Calculated properties

[rev-vdW-DF2//r2SCAN+rVV10] Re(0001) with its terrace covered by 3.8 Cl per nm², etch step *ReCl4 + *Cl → ReCl5(g) (the Re is an adatom, and takes Cl from the terrace), 1.05 nm² cell (remark: not checked against measurements; the open-shell product is less sure): reaction energy with the separated products as the final state = 5.52 eV, desorption energy (E_des) of the gas-phase product = 5.12 eV
[PBE0-D3(BJ)] the gas-phase reaction Co(EtCp)2 → Co + [CH3][CH2][C]1[CH][CH][CH]([CH]2[CH][CH][CH][C]2[CH2][CH3])[CH]1 (remark: the same calculation in ωB97M-V missed its lab check on main-group barriers; the saddle lies below the separated products; a ground state's spin is unsure; a bond opens before this saddle, over an unknown barrier; the products need a change of spin): transition-state enthalpy relative to reactants at 298 K, one step = 272.1 kJ mol⁻¹, ΔS‡(298 K, 1 bar), single step = -3 J/(mol K)
[transition-state theory on optB88-vdW//r2SCAN+rVV10 (no better than guessing on published processes)] bare W(110) versus amorphous Si₃N₄ with surface densities of 4.3 nm⁻² NH₂ and 4.3 nm⁻² NH, initial uptake of dimethylbis(methylcyclopentadienyl)hafnium after the inhibitor aniline (100 Pa; a layer with a one-molecule gap in each cell wherever it stays), precursor at 10 Pa (remark: r2SCAN+rVV10 missed its lab check on sticking probabilities; first steps on ideal surfaces, not a film's selectivity; one patch of a glass that a learned potential made; the slab has a lower form; this approach missed its lab check on selectivity; uptake on W(110) may be too high): log10 of the relative uptake rate on W(110) versus Si₃N₄ at 150 °C = 7.8, log10 of the relative uptake rate on W(110) versus Si₃N₄ at 250 °C = 7.4, log10 of the relative uptake rate on W(110) versus Si₃N₄ at 350 °C = 6.5
[RPBE//r2SCAN+rVV10] otherwise H-covered Si(001)-2×1, with its top three layers of Ge, reaction Cl* + H* → HCl(g) (recombinative desorption) at the two atoms of one dimer (Ge-Cl and Ge-H), 2.36 nm² cell (remark: not checked against measurements): energy change of reaction, final state = separated products = 1.38 eV, ΔE(ads. products), pre-desorption reaction energy = 1.41 eV, E_des of the gaseous product = -0.03 eV
[r2SCAN+rVV10] polar orthorhombic (Pca21) ZrO2 with Ba on 3.12% of the cation sites and compensating vacancies on 1.56% of the O sites, clamped to the polar phase's (111) plane at -1% biaxial strain, in its own lowest orientation, one quasi-random Zr31BaO63 cell: crystal volume per cation-sublattice site = 33.79 Å³, σ∥ (mean in-plane stress, tensile positive) = -3.9 GPa
[r2SCAN on an unrelaxed geometry taken from a crystal] gaseous Cu2(C5H10NSe2)4 (C5H10NSe2 has SMILES CCN(CC)C(=[Se])[Se-]), from the crystal with space group P21/c, 2 formula units per primitive cell: energy of the broken-symmetry S = 0 state relative to the S = 1 state = 0.0 kJ/mol, energy of the S = 0 state relative to the S = 1 state = 38 kJ/mol
[HSE06 hybrid DFT] hydrogen interstitial (H_i) in a-In-Ga-Zn-O with In:Ga:Zn = 4:1:1, 174-atom sample no. 1, Fermi level at the conduction band minimum, against ½H2 (remark: a learned potential made the glass; not checked against measurements): E_form (q = +1, most stable site) = -1.66 eV, formation energy of the charge -1 defect at its most stable site, with only hydrides counted in the -1 state = 1.09 eV
[HSE06 ΔSCF on r2SCAN+rVV10 geometries] clean surface of InGaZnO₄ in the amorphous phase, surface O atom (bonded to Ga and In, and to Al of the adsorbate; 0.1 Å below the adsorbate-free surface's top heavy atom) beside intact adsorbed AlMe3, coverage 0.86 per nm² (remark: its lab check passed, but had no case like this; one small patch, and a learned potential made the glass; at best metastable, as a reacted form is lower): O 1s XPS peak position on a binding-energy scale zeroed at the adsorbate-free surface's vacuum level and calibrated with one measured line = 536.55 eV, O 1s BE shift from the substrate signal = 0.50 eV
[r2SCAN meta-GGA] an O vacancy holding one H in amorphous In-Ga-Zn oxide (In:Ga:Zn = 2:1:2), charge +1, with H bonded to Ga at 1.68 Å, Zn at 1.94 Å, In at 2.36 Å, and 2.75 Å from the nearest O (remark: a learned potential made the glass; this method's wavenumbers just missed their lab check): highest H vibrational frequency in the harmonic approximation = 1378 cm⁻¹, Bader atomic charge of H = -0.46 e
[HSE06 ΔSCF] model 3 of the SiO₂/Si(001) interface, O atom (bonded to 2 Si at 1.60 Å with an angle of 163°; 5.5 Å from the defect's centre; 3.6 Å into the amorphous SiO2 from the interface) at interstitial H (charge +1; 4.8 Å into the amorphous SiO2 from the interface) in a stack (remark: atoms' shifts narrowly missed their lab check; one small model of the interface): core-level shift (CLS) of O 1s from its mean binding energy inside the pristine (defect-free) amorphous SiO₂ = 0.54 eV
[ωB97M-V//ωB97X-D3(BJ)] the gas-phase addition Ta((CH3)3CN)(N(CH3)2)3 + N2H4 → Ta((CH3)3CNH)(N(CH3)2)3(NH2NH) (remark: not checked against measurements): ΔH of reaction at 298 K = -67.0 kJ mol⁻¹, reaction Gibbs energy ΔrG at 100 °C and 1 bar = 6.4 kJ mol⁻¹, reaction Gibbs energy ΔrG at 200 °C and 1 bar = 25.1 kJ mol⁻¹, reaction Gibbs energy ΔrG at 300 °C and 1 bar = 43.4 kJ mol⁻¹, reaction Gibbs energy ΔrG at 400 °C and 1 bar = 61.3 kJ mol⁻¹
[RPBE on rescaled r2SCAN geometries] MoSi₂ (I4/mmm), unsupported (001) film with a thickness of 0.78 nm, made, 6 atomic layers, both faces Si-terminated and cut 1.29 Å above the next Mo layer, with 9.7 O atoms/nm² adsorbed in an ordered layer on the top face, 300 K, current along [110] (remark: not checked against measurements; partly reconstructed from the ideal cut): ballistic Landauer conductance per width = 2.72 G₀/nm, ballistic conductance normalised to cross-sectional area = 0.268 ×10¹⁵ S/m², ballistic conductance per unit area normalised by its bulk value = 2.31, σ/σ_bulk (same constant τ) = 1.31
[ωB97M-V/SMD//B3LYP-D4] wet-etch reaction in which aqueous F⁻ breaks the Si-H bond of a Si(GeH₃)₂(OH)-H cluster modeling SiGe, 3 further explicit waters, etchant at 1 mol/L, associative path (remark: this method missed its lab check; rough, as its top isn't a saddle): Gibbs free energy barrier at 25 °C (largest rise from the reactants or any preceding minimum) = 88.0 kJ mol⁻¹, decadic logarithm of the Eyring–Polanyi rate per bond in s⁻¹ at 25 °C with etchant at 1 mol dm⁻³ = -2.6, log k2 (Eyring, per bond, k2 in M⁻¹ s⁻¹, 25 °C, infinite dilution) = -2.6
[RPBE//r2SCAN+rVV10] (100) HfF₄ surface, reaction Hf* + 4 F* + HI(g) → Hf vacancy + HfF3I(g) + HF(g) at a top Hf atom (originally bonded to 6 F), 1.52 nm² cell (remark: r2SCAN+rVV10 missed its lab check on which materials etch): total reaction energy per atom removed = 1.15 eV
[DD-PBE0 on HSE06 geometries] corundum (Al₂O₃), copper interstitial defect, charge +2, spin 1/2, about Ci symmetry, nucleus: Cu with 6 O at 1.93 to 2.06 Å and 2 Al at 2.25 Å, part of the defect and with the most spin (remark: not checked against measurements): copper-63 quadrupolar coupling constant = 134 MHz
[r2SCAN ΔSCF on r2SCAN+rVV10 geometries] bare Al(111), N atom (bonded to 2 H and C, and to Al of the surface) of intact adsorbed aniline, coverage 0.91 per nm² (remark: its lab check passed, but had no case like this): EB(N 1s) (EF = 0, calibrated to one experimental line) = 400.88 eV